With PET-OMat-S (machine-learned potential), we obtain for CdNaRbSe2 (I-4m2, no. 119) a C44 of 2.21 GPa, a VRH Poisson's ratio of 0.327, a polycrystalline longitudinal sound velocity of 2.582 km s⁻¹, a polycrystalline transverse sound velocity of 1.311 km s⁻¹ and a Debye temperature (elastic) of 139.8 K.
With r²SCAN, we obtain for V10ZrHf (C2/m, no. 12) an enthalpy of formation of 0.14 eV per atom.
Calculations on Cr2Ta (Fd-3m, no. 227) (+2.25% (111) biaxial strain) with HSE06 (remark: without LO-TO splitting) yield a highest phonon wavenumber at q = 0 (without LO–TO splitting) of 399 1/cm.
With HSE06, we obtain for BaAu2GaGe (I-4m2) (-1.5% biaxial strain in the (110) plane) a calculated E_gap of 0.00 eV.
Calculations on akimotoite (MgSiO3) (R-3) with PET-OMat-S (machine-learned potential) yield a mean κ_lat (T = 300 K) of 20.02 W/(m·K), a lattice thermal conductivity κ_⊥ (normal to c) at 300 K of 22.11 W/(m·K), a κ_ph ∥ c at 300 K of 15.82 W/(m·K) and an average lattice thermal conductivity of the isotopically pure crystal at 300 K of 20.35 W/(m·K). In the lab, MgSiO3 (enstatite, Pbca) shows a thermal conductivity of 4.5 W/(m K) (298 K, average of literature measurements, mostly 20-35 C), a thermal conductivity of 4.47 W/(m K) (293 K) and a thermal conductivity of 4.34 W/(m K) (293 K).
With HISS, we obtain for SrSc2HfO6 (R3) a V/N of 12.8 Å³/atom.
Calculations on KNa2BN2 (I4/mmm) with r²SCAN yield an enthalpy of formation of -0.69 eV per atom.
Calculations on Co4As2P2SeS3 (P1, no. 1) with PBEsol yield a polycrystalline transverse sound velocity of 4.429 km s⁻¹ and a Debye temperature (elastic) of 609.4 K.